Calculated properties

crystal  system  functional  remark  result
reaction MoCp(CO)2(NO)(g) + 17/18 O3(g) → Mo(s) + 5/6 CpH(g) + 2 CO2(g) + 5/6 CO(g) + NO(g)  -  optB88-vdW//rev-vdW-DF2  this method missed its lab check, putting depositions too far uphill  ZPE-uncorrected reaction energy (electronic energies only) -4.45 eV; thermodynamic driving force as ΔG of reaction at 200 °C, each gas at 1 bar -6.32 eV; thermodynamic driving force as ΔG of reaction at 300 °C, each gas at 1 bar -6.69 eV; thermodynamic driving force as ΔG of reaction at 400 °C, each gas at 1 bar -7.06 eV
Al(CH3CH(CH2)CH3)(Me-amd) adsorbed on Al-terminated θ-CuAl2(001)  Me-amd: N,N'-dimethylacetamidinate  rev-vdW-DF2  -  shortest Al–Cu bond length between adsorbate and surface 2.59 Å; shortest Al_ads–Al_surf distance 2.81 Å; shortest N–Al bond length between adsorbate and surface 1.92 Å; shortest C–Al bond length between adsorbate and surface 2.14 Å; Al–C bond distance in the adsorbate 1.99 Å; longest C–C bond in the adsorbed species 1.54 Å
Si-Si cleavage step in aqueous HF2⁻ etching of the silicon beneath the native oxide (modeled with the Si(OSiH3)(SiH3)2-SiH3 cluster)  3 further explicit waters, etchant at 1 mol/L, direct path with no adduct  r2SCAN-D4/SMD//B3LYP-D4  this method missed its lab check  ΔG of the reactant complex vs. separated reactants (25 °C) 30.7 kJ/mol; Gibbs free energy of TS1 (Si–F formation, Si–Si cleavage and H transfer) relative to the separated reactants at 25 °C 97.1 kJ/mol; Gibbs energy with respect to the infinitely separated reactants of the intermediate with the bond cleaved and a new group attached to the centre at 25 °C 79.7 kJ/mol; free energy of the product complex with respect to the isolated reactants at 25 °C -74.3 kJ/mol
gallium(III) nitride (GaN)  boron–vacancy defect pair (B_Ga–V_Ga), charge -1, spin 1, about C1 symmetry, nucleus: N with 3 Ga at 1.92 to 1.93 Å, 3.63 Å from the atom with the most spin  PBEsol on HSE06 geometries  -  ¹⁴N isotropic hyperfine coupling constant 11.8 MHz; dipolar hyperfine coupling T of ¹⁴N (A∥ = A_iso + 2T) 14.1 MHz; quadrupolar coupling constant CQ for nitrogen-14 2.19 MHz; local spin population from Voronoi analysis 0.623 electrons
polar Pca2₁ HfO2 with cation-site fractions of 12.5% La and 6.25% W  stress-free, one quasi-random Hf26La4W2O64 cell, uniform polarization reversal with oxygen crossing the cation planes, through Pbcm  DFT-LDA  not checked against measurements  transition-state energy for polarization switching, relative to the initial polar state 158.4 meV per formula unit; total energy change on polarization reversal with the dopant configuration frozen -0.7 meV per formula unit; half the switched polarization along c 73.8 μC/cm²
gas-phase ion-pair formation e⁻ + n-Si4H10 → SiH3SiH2SiH2⁺ + SiH3⁻ + e⁻  parent molecule: tetrasilane  CCSD(T)//ωB97X-D3(BJ)  not checked against measurements  thermochemical onset at 0 K 8.69 eV
Rh(111) with 1.0 Br per nm² on its terrace  etch step *RhBr2 + *Br → RhBr3(g) (the Rh is an adatom, and takes Br from the terrace), 0.99 nm² cell  RPBE//r2SCAN+rVV10  not checked against measurements; a higher saddle may lie on the way; its electronic state is in doubt; r2SCAN+rVV10's magnetism here may be an artefact; the product is barely a minimum  energy barrier of the back reaction from the adsorbed products 0.04 eV
initially clean monoclinic HfO2(-111) with 3.1 O atoms per nm² replaced by S  1.31 nm² cell  r2SCAN+rVV10  -  ⟨q_Bader⟩ before modification, surface Hf sites taking up 1 added S 2.69 e; Q_Bader (mean, after modification) of surface Hf bonded to 1 added S 2.62 e; average initial length of the Hf–O back bonds left unbroken by the modification, for surface Hf atoms that bond to 1 added S 2.119 Å; mean Hf–O back-bond length after modification, intact back bonds of surface Hf bonded to 1 added S 2.102 Å